First-principles data

hybrid DFT (HSE06) predicts that the v(Pb)[0] defect (site 2 of 4) in Sn4Pb4SeTe7 [Cm] (48 atoms/cell) has a computed widest gap near the Fermi level of 0.734 eV and a computed gap between filled and empty levels of 0.000 eV.